Computed values

Compound & Symmetry & Case & Functional & Remark & Result \\
\hline
cubic Rh & Fm-3m & interstitial boron (B(i)) diffusion, rate-limiting transition state for 3D diffusion, B adjacent to 4 Rh & r2SCAN meta-GGA & - & net Bader charge of boron 0.89 e; QTAIM atomic basin volume of B 4.6 Å3 \\
hexagonal BN & - & Va(N) center, at the experimental lattice parameters, charge state -1 & r2SCAN meta-GGA & the vacancy's electrons may be shared out unevenly & average Bader charge of 2 B atoms 2.9 Å from the defect center 2.21 e; average Bader charge of 2 B atoms 3.3 Å from the defect center 2.22 e; average Bader charge of 2 N atoms 3.6 Å from the defect center -2.22 e; Bader atomic charge at a single B site (distance to defect centre: 3.8 Å) 2.21 e \\